Formula, System, Method, Remark, High-frequency dielectric constant along a, bb component of the electronic dielectric tensor, Optical dielectric constant along the c axis
coherent rutile TiO2/SiO2 multilayer with periodic (100) stacking, "7/1 cation-layer period, stress-free, P2/m symmetry, axes of the parent rutile cell", PBEsol on r2SCAN+rVV10 geometries, this method missed its lab check, 6.71, 6.72, 8.31
Ca-doped BaTiO3 perovskite (6 Ca replacing Ba per 8 f.u.), "single quasirandom supercell, fully relaxed at zero pressure, P42mc phase, pseudocubic lattice parameters a ≤ b ≤ c", DFT (LDA), the same calculation in PBEsol on the r2SCAN+rVV10 structure missed its lab check, 6.22, 6.22, 5.83
"Sc-substituted CaTiO3 perovskite (2 Sc replacing Ti, 1 O vacancy, 8-f.u. cell)", "stress-free P1 cell, most stable ordering found, pseudocubic frame with a ≤ b ≤ c", DFT (LDA), the same calculation in PBEsol on the r2SCAN+rVV10 structure missed its lab check, 5.44, 5.41, 5.16
rutile-type TiO2 with 4 Ge substituted for Ti per 8 formula units, "space group Cm, single quasi-random configuration, relaxed stress-free cell, referred to ideal rutile axes with a ≤ b", PBEsol on r2SCAN+rVV10 geometries, this method missed its lab check, 5.70, 5.70, 6.64